First-principles data

[GGA-PBEsol] AcOBr (P4/nmm), neutral missing Br atom, supercell size: 24 atoms: net spin magnetic moment per cell = 1 Bohr magnetons, highest spin moment of any atom = 0.014 Bohr magnetons
[r²SCAN] BaSrGeSe4 (P21/m), Bi substituting for Ge, 1 in 4: net spin magnetic moment per cell = 1 Bohr magnetons, highest spin moment of any atom = 0.207 Bohr magnetons